Cl2N2TiZr in Pmm2 by PBE+D3(BJ) (remark: doubtful) -> static dielectric constant ε0 55
In3N8Sc4Y in Pm by PBEsol -> volume per atom 12 A^3/atom
NbRuSi in F-43m by PBEsol -> formation energy from the elements -0.3 eV/atom
KLaO6Ti2 in P4/mmm, (001) plane strained biaxially by -1.6% by PBE (remark: doubtful) -> mh* (harmonic average over directions) 1.181 m0
IrO4Ta in Pmn2_1 by SevenNet-0 (machine-learned potential) -> lowest zone-center optical phonon frequency (negative if imaginary) 53.00 1/cm
Cd3S2Se in P3m1 by r2SCAN -> mh* (harmonic average over directions) 0.367 m0
Sc2Ti2O7 in C2/m, +1.5% biaxial strain in the (010) plane by rigid-ion Morse (force field) -> strain energy 3.462 meV per atom, mean in-plane stress σ∥ (positive = tensile) 2.787 GPa
CdHgTe3Zn in Imm2 by PW91 -> conduction-band effective mass 0.04 m0
Hf2N4WZr in P2/m by PBEsol -> near-Fermi-level density of states (DOS, window half-width ≈ 0.2 eV) 0.295 states/eV per atom
MoS8SnW2 in P-6m2 by PET-OMat-S (machine-learned potential) (remark: doubtful: it includes the strain energy of another functional's geometry) -> formation energy from the elements -0.6 eV/atom
H3KNb in Pm-3m, (111) plane strained biaxially by +1% by PBE -> volume per atom 13 A^3/atom
Co3NiSi4 in R3 by SevenNet-l3i5 (machine-learned potential) -> volume per atom 11 A^3/atom
LiGaMo2O8 in P-1, -2.4% biaxial strain in the (010) plane by r2SCAN -> conduction-band effective mass 4.81 m0
Cd2SSe in R3m by Stillinger-Weber (force field) -> Hill-averaged shear modulus GH 35.93 GPa, polycrystalline Young's modulus (Hill) 89.13 GPa, elastic constant C11 107.8 GPa, elastic constant C12 33.72 GPa, elastic constant C13 30.07 GPa, elastic constant C33 111.5 GPa
YAlO3 (yttrium orthoaluminate) in Imma, (001) plane strained biaxially by -1% by GLLB-SC -> mh* (harmonic average over directions) 1.130 m0
HfN2Zr in P-3m1 by AM05 (remark: doubtful: it includes the strain energy of another functional's geometry) -> formation energy from the elements -1.9 eV/atom
MoNbS4, sheet by LDA -> work function φ 6.2 eV
zinc-blende InP in F-43m, +2.4% shear strain between [110] and [001] by r2SCAN -> calculated energy gap 0.9 eV [measured: unstrained InP (cubic (-43m), F-43m): band gap = 1.35 eV]
B9Cr4Tb7 in C2/m by PBE -> a 12.30 Å, b lattice parameter 5.204 Å, lattice parameter c 12.06 Å, β (conventional cell) 115.1 degrees
BRe3 in Cmcm by MS2 -> near-Fermi-level density of states (DOS, window half-width ≈ 0.2 eV) 0.563 states/eV per atom
In2Al5As7 in I-4m2 by PET-MAD-S 1.6 (machine-learned potential) -> bulk elastic modulus 65 GPa
Mg5O6Zn in C2/m by rigid-ion Morse (force field) -> volume per atom 9 A^3/atom
perovskite yttrium scandate, (001) plane strained biaxially by +1.5% by PBE -> a 5.827 Å, b lattice parameter 8.114 Å, lattice parameter c 5.390 Å, density ρ 4.740 g cm⁻³, avg. NN distance rNN 2.139 Å, d_min(O–first shell) 2.096 Å [measured: unstrained YScO3 (perovskite, Pnma): density = 4.931 g/cm³ (from unit-cell volume)]
BePbAs2 in R3m, -3.6% uniaxial strain along [11-20], other dimensions held by PBE -> avg. NN distance rNN 2.404 Å, d_min(Be–first shell) 2.302 Å, distance from beryllium to the furthest atom in its first coordination sphere 2.346 Å